DFT results

DFT-LDA run on Al2NP (space group R3m) finished: wavenumber of the lowest-lying optical phonon at the Brillouin zone centre (negative if imaginary) = 153.6 cm-1
SevenNet-l3i5 (machine-learned potential) run on NiTi2 (space group No. 225), constrained to the NiCu2 lattice finished: wavenumber of the lowest-lying optical phonon at the Brillouin zone centre (negative if imaginary) = 285.9 cm-1
GFN1-xTB (tight binding) run on InGaAl2P4 (space group R3m) finished: wavenumber of the lowest-lying optical phonon at the Brillouin zone centre (negative if imaginary) = 42.94 cm-1
DFT (PBEsol) run on TaRuRhCo (space group No. 47), uniaxial strain ε = -3% along [010] finished: wavenumber of the lowest-lying optical phonon at the Brillouin zone centre (negative if imaginary) = 138.3 cm-1
DFT (PBEsol) run on alpha-quartz SiO2 (space group P3121), +2.4% biaxial strain in the (0001) plane finished: wavenumber of the lowest-lying optical phonon at the Brillouin zone centre (negative if imaginary) = 105.4 cm-1, average electronic part of the relative permittivity = 2.421, directionally averaged long-wavelength refractive index = 1.556, ne − no = 0.002; vs measured: unstrained SiO2 (quartz, P3121): refractive index 1.553 (at 589.3 nm, 293 K), size of the birefringence 0.009 (amethyst quartz); unstrained SiO2 (α-quartz, P3121): electronic permittivity 2.4
PET-OMAD-S (machine-learned potential) run on cadmium aluminum selenide (space group No. 227) finished: wavenumber of the lowest-lying optical phonon at the Brillouin zone centre (negative if imaginary) = 70.27 cm-1
CHGNet 0.3.0 (machine-learned potential) run on fluorite-type nickel disilicide finished: wavenumber of the lowest-lying optical phonon at the Brillouin zone centre (negative if imaginary) = -172.1 cm-1
SevenNet-l3i5 (machine-learned potential) run on trigonal tellurium (space group No. 154), +1.6% [1-100] uniaxial strain, lateral dimensions fixed finished: wavenumber of the lowest-lying optical phonon at the Brillouin zone centre (negative if imaginary) = 54.77 cm-1
SevenNet-l3i5 (machine-learned potential) run on Ca6SnGeO2 (space group No. 123) finished: wavenumber of the lowest-lying optical phonon at the Brillouin zone centre (negative if imaginary) = 54.75 cm-1
DFT (r2SCAN) run on B31 nickel monosilicide finished: wavenumber of the lowest-lying optical phonon at the Brillouin zone centre (negative if imaginary) = 158.7 cm-1
optB88-vdW run on CaLa2Ti (space group No. 164) finished: wavenumber of the lowest-lying optical phonon at the Brillouin zone centre (negative if imaginary) = -30.26 cm-1
PBE+D3(BJ) run on black arsenic, +3% [001] uniaxial strain, lateral dimensions fixed finished: wavenumber of the lowest-lying optical phonon at the Brillouin zone centre (negative if imaginary) = 20.49 cm-1
vdW-DF-C09 run on ZnSiN2 (space group R3m) finished: wavenumber of the lowest-lying optical phonon at the Brillouin zone centre (negative if imaginary) = 159.6 cm-1
DFT (PBE) run on cubic magnesium stannide, at p = 1 GPa finished: wavenumber of the lowest-lying optical phonon at the Brillouin zone centre (negative if imaginary) = 195.1 cm-1
PBE+D3(BJ) run on cinnabar-type HgSe (space group P3221), +0.75% biaxial strain in the (0001) plane finished: wavenumber of the lowest-lying optical phonon at the Brillouin zone centre (negative if imaginary) = 28.88 cm-1
SevenNet-0 (machine-learned potential) run on MoGeSi (space group No. 107) finished: wavenumber of the lowest-lying optical phonon at the Brillouin zone centre (negative if imaginary) = 120.5 cm-1
Stillinger-Weber (force field) run on HgZnSTe (space group No. 156), at p = 1.5 GPa finished: wavenumber of the lowest-lying optical phonon at the Brillouin zone centre (negative if imaginary) = 65.78 cm-1
PET-MAD-S 1.6 (machine-learned potential) run on InBAsSb (space group No. 160) finished: wavenumber of the lowest-lying optical phonon at the Brillouin zone centre (negative if imaginary) = 62.66 cm-1
PET-OMAD-S (machine-learned potential) run on InGaSb2 (space group No. 8) finished: wavenumber of the lowest-lying optical phonon at the Brillouin zone centre (negative if imaginary) = 32.58 cm-1
DFT (PBE) run on MgZnSe2 (space group No. 156) finished: wavenumber of the lowest-lying optical phonon at the Brillouin zone centre (negative if imaginary) = 49.16 cm-1
DFT (PBEsol) run on HfZr2TiO8 (space group No. 21), uniaxial strain ε = +1.6% along [001] finished: wavenumber of the lowest-lying optical phonon at the Brillouin zone centre (negative if imaginary) = 95.90 cm-1
PET-OMat-S (machine-learned potential) run on HfMoO5 (space group No. 12), -2.4% [100] uniaxial strain, lateral dimensions fixed finished: wavenumber of the lowest-lying optical phonon at the Brillouin zone centre (negative if imaginary) = -36.09 cm-1
DFT (PBEsol) run on HfZrTi2Si8 (space group No. 38) finished: wavenumber of the lowest-lying optical phonon at the Brillouin zone centre (negative if imaginary) = 145.4 cm-1
SevenNet-0 (machine-learned potential) run on Hf4NbC5 (space group No. 166) finished: wavenumber of the lowest-lying optical phonon at the Brillouin zone centre (negative if imaginary) = 76.89 cm-1
PET-OMat-S (machine-learned potential) run on La2PdCoSi4 (space group No. 38) finished: wavenumber of the lowest-lying optical phonon at the Brillouin zone centre (negative if imaginary) = 48.95 cm-1
SevenNet-l3i5 (machine-learned potential) run on YCd4SbO4 (space group No. 123) finished: wavenumber of the lowest-lying optical phonon at the Brillouin zone centre (negative if imaginary) = 32.62 cm-1
MS2 run on sulfur (space group No. 152) finished: wavenumber of the lowest-lying optical phonon at the Brillouin zone centre (negative if imaginary) = 74.31 cm-1
DFT (PBE) run on NbTaC2 (space group No. 123) finished: wavenumber of the lowest-lying optical phonon at the Brillouin zone centre (negative if imaginary) = 178.0 cm-1
PET-OMat-S+D3(BJ) (machine-learned potential) run on ε-cobalt monosilicide, biaxial ε∥ = +2.4%, (111) plane finished: wavenumber of the lowest-lying optical phonon at the Brillouin zone centre (negative if imaginary) = 179.4 cm-1
revPBE run on CsSnI2Br (space group No. 123), biaxial ε∥ = +1.6%, (001) plane finished: wavenumber of the lowest-lying optical phonon at the Brillouin zone centre (negative if imaginary) = -63.45 cm-1
PET-OMat-S (machine-learned potential) run on SnMgTe2 (space group R-3m) finished: wavenumber of the lowest-lying optical phonon at the Brillouin zone centre (negative if imaginary) = 55.17 cm-1
PET-MAD-S 1.6 (machine-learned potential) run on BaAlGeH (space group P3m1), on the lattice of SrAlGeH finished: wavenumber of the lowest-lying optical phonon at the Brillouin zone centre (negative if imaginary) = 134.2 cm-1